Simulation summary

## Ti3TaIn2 (space group P4/mmm)
r2SCAN results
remark: doubtful
ρλ product along [001]: 164.5 10⁻¹⁶ Ω m²

## Lu3N2 (space group R-3m)
PBEsol results
ρλ product along [001]: 58.60 10⁻¹⁶ Ω m²